Simulation summary

rev-vdW-DF2 predicts that the reaction Mo((CH3)3CN)2Cl2* → Mo((CH3)3CN)2Cl* + Cl* on Mo(110) precovered with 5.7 CH3 per nm² (supercell area of 1.75 nm²) (remark: the saddle has no imaginary mode on a rigid slab) has a Mo-Cl separation at the saddle point for the dissociating bond of 3.38 Å, a net Bader charge of the adsorbate at the transition state of -1.81 e and a ZPE(TS) − ZPE(reactant state) of -0.01 eV.